amorphous GeO2, reaction Ge-O + HBr → Ge-Br + H-O of one molecule with one Ge-O bond, at one 1.74 Å bond picked for a low product, with the attacked Ge bonded to 4 O, and the leaving O to 2 Ge at an angle of 136° to the bond, with the molecule beside it, before it reacts
functional: r2SCAN+rVV10
remark: a learned potential made the glass
distance from the attacked Ge to the leaving O: 1.74 Å
distance from the attacked Ge to the molecule's Br: 4.08 Å
distance from the molecule's Br to the transferred H: 1.43 Å
distance from the leaving O to the transferred H: 2.41 Å